{"formula": "GeSiO4", "sg": "Cmmm", "case": "(100)-oriented surface, 12.1 Å thin film", "xc": "GGA-PBEsol", "mean NN distance [angstrom]": 1.769, "slab thickness between the outermost nuclei [angstrom]": 11.72, "minimum interatomic distance [angstrom]": 1.685}
{"formula": "cobalt monoaluminide", "sg": "R-3m", "case": "(10-10)-oriented surface, 5.4 Å thin film", "xc": "GGA-PBEsol", "magnetization M [μB per atom]": 0.40}
{"formula": "GaAl4As5", "sg": "Imm2", "case": "(100)-oriented surface, 6.0 Å thin film", "xc": "GGA-PBEsol", "conduction band minimum below the vacuum level [eV]": 5.10}
{"formula": "Ge3Si3N8", "sg": "R3", "case": "aluminum at the silicon position (AlSi), site fraction 1/6", "xc": "GGA-PBE", "computed largest energy gap near the Fermi level [eV]": 2.602, "computed occupied-unoccupied gap [eV]": 0.000}
{"formula": "Hf3Zr2S3Se7", "sg": "P3m1", "case": "neutral Se vacancy (site 2 of 7), 45-atom cell, from the pure elements", "xc": "r²SCAN", "remark": "doubtful: it includes the strain energy of another functional's geometry", "formation energy [eV]": 3.37}
{"formula": "CsKCl2", "sg": "P4/mmm", "xc": "PBE+D3(BJ)", "B0 [GPa]": 19}
{"formula": "TiSnS4", "sg": "P3m1", "case": "antimony at the tin position (SbSn), site fraction 1/4", "xc": "PBE0", "computed occupied-unoccupied gap [eV]": 0.000}
{"formula": "rocksalt zinc(II) oxide", "sg": "Fm-3m", "case": "(001)-oriented surface, 17.1 Å thin film", "xc": "GGA-PBEsol", "surface energy γ [J m-2]": 0.75}
{"formula": "Pt2Pd2Se4TeS3", "case": "2D sheet", "xc": "r²SCAN", "formation enthalpy [eV/atom]": -0.29}
{"formula": "B19 TiPt", "case": "neutral platinum vacancy defect (VPt), supercell of 32 atoms, under titanium-rich conditions", "xc": "PET-OMAD-S (machine-learned potential)", "formation energy [eV]": 1.39}
{"formula": "Sn2SSe2Te", "sg": "Pm", "case": "2D sheet, 2 monolayers", "xc": "DFT-LDA", "remark": "doubtful", "electron work function [eV]": 5.66}
{"formula": "K4SnTe4", "sg": "P-43m", "xc": "HSE06+D3(BJ)", "computed largest energy gap near the Fermi level [eV]": 1.624, "computed occupied-unoccupied gap [eV]": 1.624}
{"formula": "Sb2Te3", "sg": "R-3m", "case": "sheet, 3 layers", "xc": "PBEsol+D3(BJ)", "computed electronic band gap [eV]": 0.28, "observed": "bulk Sb2Te3 (R-3m): band gap = 0.3 eV (300 K)"}
{"formula": "TiMoTe4", "case": "bismuth at the titanium position (BiTi) in a sheet, x_Bi = 25%", "xc": "DFT-LDA", "electron work function [eV]": 5.10}
{"formula": "CsNaH2O2", "sg": "Pm", "case": "neutral sodium vacancy defect (VNa), 48 atoms/cell", "xc": "MS2", "net μ_spin per cell [μ_B]": 1, "maximum spin magnetic moment on a single atom [μ_B]": 0.295}
{"formula": "GaAl2P3", "sg": "P3m1", "case": "(11-20)-oriented surface, 5.8 Å thin film", "xc": "GGA-PBE", "conduction band minimum below the vacuum level [eV]": 5.12}
{"formula": "WPt6Al6", "sg": "Cm", "case": "neutral Al vacancy (site 4 of 4), 26-atom cell, from the pure elements", "xc": "LAK", "remark": "doubtful: it includes the strain energy of another functional's geometry", "formation energy [eV]": 1.99}
{"formula": "La2LuScO6", "sg": "Pm", "case": "neutral oxygen vacancy defect (VO) (site 4 of 6), 30 atoms/cell", "xc": "r2SCAN+D3(BJ)-ATM", "computed largest energy gap near the Fermi level [eV]": 2.948, "computed occupied-unoccupied gap [eV]": 0.718}
{"formula": "Bi4SeTe5", "case": "neutral tellurium vacancy defect (VTe) (site 2 of 3) in a sheet, 20 atoms/cell", "xc": "HSE06+D3(BJ)", "remark": "doubtful", "conduction band minimum below the vacuum level [eV]": 4.29}
{"formula": "strontium titanium oxide", "sg": "Pm", "case": "bismuth at the titanium position (BiTi), site fraction 1/6", "xc": "GGA-PBE", "a [angstrom]": 4.078, "unit-cell parameter b [angstrom]": 3.989, "unit-cell parameter c [angstrom]": 4.038, "mean dopant-site bond length (CN = 6) [angstrom]": 2.178, "change in average atomic volume [%]": 6.616}
{"formula": "rutile hafnium dioxide", "case": "neutral hafnium vacancy defect (VHf), 24 atoms/cell", "xc": "r²SCAN", "computed largest energy gap near the Fermi level [eV]": 3.769, "computed occupied-unoccupied gap [eV]": 0.000, "observed": "HfO2 (phase not stated): band gap = 6.0 eV (gate dielectric)"}
{"formula": "ZrSSe", "sg": "P-3m1", "case": "2D sheet, 3 monolayers", "xc": "PBE+D3(BJ)", "mean NN distance [angstrom]": 2.613, "vertical distance between the top and bottom atoms [angstrom]": 15.45, "average layer-to-layer distance [angstrom]": 6.092}
{"formula": "hafnium zirconate", "sg": "P2_1/c", "xc": "r²SCAN", "computed lowest direct band-gap energy E_dir [eV]": 4.344}
{"formula": "Li4PH", "sg": "I41/a", "case": "(001) surface, 6.0 Å film", "xc": "GGA-PBEsol", "computed lowest direct band-gap energy E_dir [eV]": 1.652}
{"formula": "HfSSe", "case": "neutral hafnium vacancy defect (VHf) (next to 4 S and 2 Se) in a sheet, 27-atom supercell, referenced to the pure elements", "xc": "GGA-PBEsol", "remark": "doubtful", "formation energy [eV]": 6.64}
{"formula": "SrZn3Cu2", "sg": "P6/mmm", "xc": "GGA-PBEsol", "volume [Å³/atom]": 16.8}
{"formula": "HfZr2Se6", "sg": "R-3", "xc": "r2SCAN+D3(BJ)", "hole effective mass (harmonic mean over directions) [m_0]": 0.547}
{"formula": "natisite-type lithium titanosilicate", "xc": "GGA-PBEsol", "CBM effective mass [m_0]": 2.00}
{"formula": "Mg5Cd", "sg": "P-62m", "xc": "GGA-PBEsol", "ρ [g/cm^3]": 2.997, "mean NN distance [angstrom]": 3.098, "a [angstrom]": 5.426, "unit-cell parameter c [angstrom]": 5.084, "Cd–neighbour distance averaged over the 12 closest atoms [angstrom]": 3.117, "Mg–neighbour distance averaged over the 12 closest atoms [angstrom]": 3.128}
{"formula": "MgZnO2", "sg": "R-3m", "case": "neutral Zn-on-Mg antisite, 28-atom cell", "xc": "HSE06@PBE", "computed largest energy gap near the Fermi level [eV]": 4.155, "computed occupied-unoccupied gap [eV]": 4.155, "observed": "Mg0.5Zn0.5O (alloy): band gap = 4.5 eV (film)"}
{"formula": "TaNb2C3", "sg": "P-3m1", "xc": "GGA-PBEsol", "formation enthalpy [eV/atom]": -0.65}
{"formula": "CoFe", "sg": "Pm-3m", "case": "(110)-oriented surface, 15.6 Å thin film", "xc": "DFT-LDA", "surface energy γ [J m-2]": 2.80}